First-principles data

mBEEF predicts that Cd₂HgSe₂Te (space group Imm2, orthorhombic) (remark: doubtful: it includes the strain energy of another functional's geometry) has a formation energy of -0.50 eV/atom.

PET-OMat-S (machine-learned potential) predicts that CeRuSi₃ (space group I4mm, tetragonal) has a formation energy of -0.71 eV/atom.

r2SCAN predicts that Sr₃In₄Ge₂ (space group C2/m, monoclinic) has a formation energy of -0.57 eV/atom.

r2SCAN+D4 gives SrS₃ (strontium trisulfide) (space group P4̄2₁m, tetragonal) (remark: doubtful: it includes the strain energy of another functional's geometry) a formation energy of -1.29 eV/atom.

r2SCAN+rVV10 gives ordered Sn₀.₇₅Ge₀.₂₅Te (space group Amm2, orthorhombic) a formation energy of -0.14 eV/atom.

PBEsol predicts that ordered PbS₀.₈Se₀.₂ (space group I4/m, tetragonal) has a formation energy of -0.55 eV/atom.

LDA gives Sb2SSeTe (space group Cm) (remark: doubtful: it includes the strain energy of another functional's geometry) a formation energy of -0.17 eV/atom.

PBEsol predicts that BaCaAu2As2 (space group P-3m1) has a formation energy of -0.92 eV/atom.

r2SCAN+D3(BJ) gives Cs4Pd2Te3Se (space group Pm) a formation energy of -0.99 eV/atom.

PET-OMat-S (machine-learned potential) gives Fe₆AlSi₅ (space group Immm, orthorhombic) a formation energy of -0.51 eV/atom.

SCAN+rVV10 gives CoNi₅Ga₂ (space group I4/mmm, tetragonal) (remark: doubtful: it includes the strain energy of another functional's geometry) a formation energy of -0.24 eV/atom.

HSE06 gives Au₆InBi₅ (space group R32, rhombohedral) a formation energy of -0.06 eV/atom.

HSE06 predicts that CaIn₂O₄ (calcium indate) (space group Cmcm, orthorhombic) has a formation energy of -2.02 eV/atom.

MS-B86bl predicts that Mg2SeTe (space group I-42d) (remark: doubtful: it includes the strain energy of another functional's geometry) has a formation energy of -1.09 eV/atom.

r2SCAN gives Tl₂CSe₂S (space group Cc, monoclinic) a formation energy of -0.07 eV/atom.

r2SCAN+SOC predicts that La₂AuZnSi₂ (space group P6̄m2, hexagonal) has a formation energy of -0.84 eV/atom.

MACE-MPA-0 (machine-learned potential) gives Ga₅AlN₃Sb₃ (space group Cm, monoclinic) a formation energy of -0.08 eV/atom.

HSE06 predicts that La₂Zr₂GeO₉ (space group C2/m, monoclinic) (remark: doubtful: it includes the strain energy of another functional's geometry) has a formation energy of -3.19 eV/atom.

MS-PBEl gives TiRh8 (space group I4/mmm) (remark: doubtful: it includes the strain energy of another functional's geometry) a formation energy of -0.27 eV/atom.

PBEsol predicts that FeCo3Pd2 (space group P3m1) has a formation energy of 0.09 eV/atom.

PBEsol gives CaCoPdGe2 (space group I-4m2) a formation energy of -0.58 eV/atom.

TM predicts that Cs₂HfCl₄Br₂ (space group C2/m, monoclinic) (remark: doubtful: it includes the strain energy of another functional's geometry) has a formation energy of -2.07 eV/atom.

r2SCAN+D3(BJ)-ATM gives LaTeO₄F (space group C2/m, monoclinic) a formation energy of -2.29 eV/atom.

rVV10 predicts that Mg2Sc3Ag (space group P4/mmm) (remark: doubtful: it includes the strain energy of another functional's geometry) has a formation energy of -0.11 eV/atom.